DFT results

compound, space group, case, theory, remark, result
ZrAgAl (11-20), P-6m2, 4.5 Å thick film, DFT (LDA), doubtful: it includes the strain energy of another functional's geometry, surface energy 1.85 J/m2
Li2SnGeS4, Cm, "neutral interstitial Sn, 32-atom cell, μ_i = μ_i(pure element)", DFT (LDA), doubtful: it includes the strain energy of another functional's geometry, formation energy 1.61 eV
Zr2Rh2In (100), P4/mbm, 11.2 Å thick film, DFT-PBEsol, -, density of states within about 0.2 eV of the Fermi level 0.565 states/eV per atom
Ba3CaRu2O9, P63/mmc, -, DFT-HSE06, not the ground state; doubtful, largest spin moment on one atom 1.157 μB
K2BaThS4, P2/m, "Br incorporated on the S sublattice (next to 2 Ba, 3 K and 1 Th), substituted fraction x = 1/16", DD-r2SCANH, doubtful, net spin moment of the cell 0.000 μB; largest spin moment on one atom 0.000 μB
RuRh2 (11-20), P-3m1, 5.3 Å thick film, DFT-PBEsol, doubtful, density of states within about 0.2 eV of the Fermi level 1.703 states/eV per atom
YInZnS3, Cmcm, "neutral Zn-on-In antisite, 36-atom cell", DFT-r2SCAN, -, net spin moment of the cell 1 μB; largest spin moment on one atom 0.447 μB
InSbTe2 (10-10), R-3m, 7.7 Å thick film, DFT-r2SCAN, -, surface energy 0.25 J/m2
Ba3Ag2Zn4, C2/m, -, DFT-r2SCAN, -, volume 28.7 Å³/atom
Pd2Si (dipalladium silicide), Fm-3m, -, PET-OMat-S (machine-learned potential), without LO-TO splitting, highest zone-center phonon 307 cm-1
RhPd7, Fm-3m, "Mn incorporated on the Rh sublattice, substituted fraction x = 1/4", HSEsol, -, density of states within about 0.4 eV of the Fermi level 0.583 states/eV per atom; spin polarisation near the Fermi level -72.27 %; net spin moment of the cell 12.22 μB; largest spin moment on one atom 4.508 μB
Ga5Al3AsSb7, Pmm2, "Si incorporated on the Al sublattice (site 2 of 3), substituted fraction x = 1/6", DFT-HSE06, -, computed widest gap near the Fermi level 0.812 eV; computed gap between filled and empty levels 0.000 eV